- MgTa2O6 (magnesium tantalate) [Pbcn, No. 60]: G0W0@r2SCAN (with r2SCAN's spin-orbit coupling added) calculated lowest direct energy gap at the G0W0 level including spin–orbit interaction 6.49 eV, smallest vertical gap minus band gap by single-shot GW including spin-orbit effects 0.04 eV
- Pb2ZrTiO6 (PZT 50/50) [P4mm, No. 99]: G0W0@r2SCAN (with r2SCAN's spin-orbit coupling added) calculated lowest direct energy gap at the G0W0 level including spin–orbit interaction 3.88 eV, smallest vertical gap minus band gap by single-shot GW including spin-orbit effects 0.28 eV
- LuZnGaO4 [R3m, No. 160]: G0W0@r2SCAN (with r2SCAN's spin-orbit coupling added) calculated lowest direct energy gap at the G0W0 level including spin–orbit interaction 4.50 eV, smallest vertical gap minus band gap by single-shot GW including spin-orbit effects 0.03 eV
- Mg2ZnS3 [Cmc21, No. 36]: G0W0@r2SCAN (with r2SCAN's spin-orbit coupling added) calculated lowest direct energy gap at the G0W0 level including spin–orbit interaction 4.92 eV, smallest vertical gap minus band gap by single-shot GW including spin-orbit effects 0.00 eV
- mullite-type Bi2Al4O9: G0W0@r2SCAN (with r2SCAN's spin-orbit coupling added) calculated lowest direct energy gap at the G0W0 level including spin–orbit interaction 4.69 eV, smallest vertical gap minus band gap by single-shot GW including spin-orbit effects 0.00 eV
- antifluorite sodium sulfide [Fm-3m, No. 225]: G0W0@r2SCAN calculated lowest direct energy gap at the G0W0 level including spin–orbit interaction 4.77 eV, smallest vertical gap minus band gap by single-shot GW including spin-orbit effects 0.00 eV
- LiAgGa2Te4 [I-4, No. 82]: G0W0@r2SCAN (with r2SCAN's spin-orbit coupling added) calculated lowest direct energy gap at the G0W0 level including spin–orbit interaction 1.92 eV, smallest vertical gap minus band gap by single-shot GW including spin-orbit effects 0.00 eV
- wurtzite lithium chloride: G0W0@r2SCAN calculated lowest direct energy gap at the G0W0 level including spin–orbit interaction 9.38 eV, smallest vertical gap minus band gap by single-shot GW including spin-orbit effects 0.00 eV
- Sr2Ta2O7 [C2/m]: G0W0@r2SCAN (with r2SCAN's spin-orbit coupling added) calculated lowest direct energy gap at the G0W0 level including spin–orbit interaction 7.02 eV, smallest vertical gap minus band gap by single-shot GW including spin-orbit effects 0.21 eV
- calcite-type scandium borate [R-3c, No. 167]: G0W0@r2SCAN calculated lowest direct energy gap at the G0W0 level including spin–orbit interaction 7.60 eV, smallest vertical gap minus band gap by single-shot GW including spin-orbit effects 0.00 eV
- GeS2 (germanium disulfide) [I-42d, No. 122]: G0W0@r2SCAN (with r2SCAN's spin-orbit coupling added) calculated lowest direct energy gap at the G0W0 level including spin–orbit interaction 4.31 eV, smallest vertical gap minus band gap by single-shot GW including spin-orbit effects 0.00 eV
- ScInTe3 [Cmc21, No. 36]: G0W0@r2SCAN (with r2SCAN's spin-orbit coupling added) calculated lowest direct energy gap at the G0W0 level including spin–orbit interaction 1.45 eV, smallest vertical gap minus band gap by single-shot GW including spin-orbit effects 0.10 eV
- SiSeS [C2/m, No. 12]: G0W0@r2SCAN (with r2SCAN's spin-orbit coupling added) calculated lowest direct energy gap at the G0W0 level including spin–orbit interaction 4.52 eV, smallest vertical gap minus band gap by single-shot GW including spin-orbit effects 0.40 eV
- LaPS [Pnma, No. 62]: G0W0@r2SCAN (with r2SCAN's spin-orbit coupling added) calculated lowest direct energy gap at the G0W0 level including spin–orbit interaction 1.37 eV, smallest vertical gap minus band gap by single-shot GW including spin-orbit effects 0.46 eV
- GaAlSe2 [P-6m2, No. 187]: G0W0@r2SCAN (with r2SCAN's spin-orbit coupling added) calculated lowest direct energy gap at the G0W0 level including spin–orbit interaction 2.63 eV, smallest vertical gap minus band gap by single-shot GW including spin-orbit effects 0.35 eV
- SbAsTe3 [C2/m, No. 12]: G0W0@r2SCAN (with r2SCAN's spin-orbit coupling added) calculated lowest direct energy gap at the G0W0 level including spin–orbit interaction 0.41 eV, smallest vertical gap minus band gap by single-shot GW including spin-orbit effects 0.10 eV
- In4SnTe7 [Pmn21, No. 31]: G0W0@r2SCAN (with r2SCAN's spin-orbit coupling added) calculated lowest direct energy gap at the G0W0 level including spin–orbit interaction 1.74 eV, smallest vertical gap minus band gap by single-shot GW including spin-orbit effects 0.05 eV
- Mg3ZnO4 [I4/mmm, No. 139]: G0W0@r2SCAN (with r2SCAN's spin-orbit coupling added) calculated lowest direct energy gap at the G0W0 level including spin–orbit interaction 6.59 eV, smallest vertical gap minus band gap by single-shot GW including spin-orbit effects 1.21 eV
- Zn4TeSe3 [P-43m, No. 215]: G0W0@r2SCAN (with r2SCAN's spin-orbit coupling added) calculated lowest direct energy gap at the G0W0 level including spin–orbit interaction 2.20 eV, smallest vertical gap minus band gap by single-shot GW including spin-orbit effects 0.00 eV
- alpha-tin selenide [Pnma, No. 62]: G0W0@r2SCAN (with r2SCAN's spin-orbit coupling added) calculated lowest direct energy gap at the G0W0 level including spin–orbit interaction 1.52 eV, smallest vertical gap minus band gap by single-shot GW including spin-orbit effects 0.25 eV
- Ba(ClO4)2 (barium perchlorate) [Fddd, No. 70]: G0W0@r2SCAN (with r2SCAN's spin-orbit coupling added) calculated lowest direct energy gap at the G0W0 level including spin–orbit interaction 10.00 eV, smallest vertical gap minus band gap by single-shot GW including spin-orbit effects 0.00 eV
- BiGaTe [Pnma]: G0W0@r2SCAN (with r2SCAN's spin-orbit coupling added) calculated lowest direct energy gap at the G0W0 level including spin–orbit interaction 0.63 eV, smallest vertical gap minus band gap by single-shot GW including spin-orbit effects 0.01 eV
- Al4CON2 [Pmn21, No. 31]: G0W0@r2SCAN calculated lowest direct energy gap at the G0W0 level including spin–orbit interaction 5.58 eV, smallest vertical gap minus band gap by single-shot GW including spin-orbit effects 0.34 eV
- Ga4SnSb2Se [I-42m]: G0W0@r2SCAN (with r2SCAN's spin-orbit coupling added) calculated lowest direct energy gap at the G0W0 level including spin–orbit interaction 0.48 eV, smallest vertical gap minus band gap by single-shot GW including spin-orbit effects 0.00 eV